Si3C (space group P-4m2), +1.2% biaxial strain in the (001) plane | r²SCAN | minimum optical phonon frequency ω_min at the Γ point (imaginary modes negative): 206.0 cm⁻¹
Cu₆PtGa (space group P4/mmm), biaxial ε∥ = -1%, (110) plane | GGA-PBE | cell length a: 3.761 angstrom | lattice constant c: 7.247 angstrom | mass per unit volume: 10.47 g/cm3 | mean NN distance: 2.602 angstrom | minimum first-shell coordination distance d_min of Pt: 2.629 angstrom | maximum first-shell bond length around platinum: 2.687 angstrom